First-principles data

When the gas-phase abstraction MoH2(EtCp)2 + H → MoH2(cyclo[C(CHCH3)CHCHCHCH])(EtCp) + H2 is calculated with ωB97X-D3(BJ), the Hirshfeld charge on the Mo in the first product is 0.36 e, the H-H distance (new bond in the second product) is 0.76 Å and the H-H Mayer bond order (new bond in the second product) is 1.00.